[r2SCAN with HSE06 band edges] CaAl4O7 (calcium dialuminate) (space group C2/c, no. 15), Gd_Ca, growth conditions most conducive to defect formation: defect formation energy at mid-gap = -0.93 eV
[r2SCAN with HSE06 band edges] Ba2 Ga6 O11 (space group Pnnm, no. 58), H_i, growth conditions most conducive to defect formation: defect formation energy at mid-gap = 0.68 eV
[r2SCAN with HSE06 band edges] Ba4Zr3O10 (space group I4/mmm), interstitial H, in the growth that favours it most: defect formation energy at mid-gap = 0.49 eV
[r2SCAN with HSE06 band edges] HfGeO4 (space group I41/a), Tb on Hf's site, in the growth that favours it most: defect formation energy at mid-gap = -0.24 eV
[r2SCAN with HSE06 band edges] Bi6 Ca1 O20 V4 (space group P-1, no. 2), Co_V, 2i site, fractional coordinates 0.34, 0.38, 0.25, growth regime where this defect forms most readily: defect formation energy at mid-gap = 1.48 eV
[r2SCAN with HSE06 band edges] Mo2 O7 Zn1 (space group P2_1, no. 4), Nb_Mo, 2a site (0.39, 0.62, 0.34), most favorable growth conditions for the defect (remark: further charges may be stable): defect formation energy at mid-gap = 1.61 eV
[r2SCAN with HSE06 band edges] orthorhombic perovskite strontium hafnate (space group Pnma, no. 62), O_i, growth conditions most conducive to defect formation (remark: further charges may be stable): defect formation energy at mid-gap = 1.66 eV
[r2SCAN with HSE06 band edges] Ca2TiO4 (space group Pnma), V on Ti's site, in the growth that favours it most: defect formation energy at mid-gap = -0.87 eV